| crystal | symmetry | functional | reflectivity (450 nm) [%] | reflectivity (550 nm) [%] | reflectivity (633 nm) [%] | reflectivity (650 nm) [%] |
|---|---|---|---|---|---|---|
| ScPtSi2 | Cmcm, no. 63 | r²SCAN | 46 | 46 | 50 | 51 |